DFT results

According to r²SCAN+rVV10, the Im3̄m K(111)/Fm3̄m Ag(111) interface has a work of separation W_sep of 0.957 J/m², a d_min (film–substrate) of 3.11 Å and a work function of K minus that of Ag of -2.22 eV.

According to r²SCAN+rVV10 with HSE06 band edges, a P6₃/mmc LaSeF(0001)/P6₃/mmc Sc₂O₂S(0001) junction, fit 2 has a ΔE_v (LaSeF relative to Sc₂O₂S) of 1.09 eV and a ΔE_c (LaSeF relative to Sc₂O₂S) of 0.295 eV.

According to r²SCAN+rVV10, P4/mmm Sr2Nb5O9(001) on Fm-3m SrO(100) (remark: this method failed a lab check: work of separation) has a work of separation W_sep of 1.10 J/m².

At the r²SCAN+rVV10 level, PdSe2 on WTe2 shows an interlayer binding energy per unit area of 16.2 meV/Å², an interlayer distance of 3.51 Å and an interfacial dipole step ΔV of 0.140 eV.

According to r²SCAN+rVV10, Ia-3 Lu2O3(110) on Pca21 HfO2(110) has a work of separation W_sep of 3.48 J/m², a d_min (film–substrate) of 2.08 Å and an interface dipole barrier of -0.950 eV.

According to r2SCAN, the (114) facet of ZrGa [I4₁/amd, tetragonal] has a surface formation energy of 1.88 J/m².

According to r²SCAN+rVV10 with HSE06 band edges, a R32 Ga₇Te₁₀(011̄2)/Fddd Sc₂S₃(001) junction has a ΔE_v (Ga₇Te₁₀ relative to Sc₂S₃) of 0.767 eV and a ΔE_c (Ga₇Te₁₀ relative to Sc₂S₃) of 0.323 eV.

At the r²SCAN+rVV10 with HSE06 band edges level, a P6₃mc AlN(101̄0)/P4/nmm SrHBr(001) junction shows a ΔE_v (AlN relative to SrHBr) of 0.846 eV and a ΔE_c (AlN relative to SrHBr) of 1.71 eV.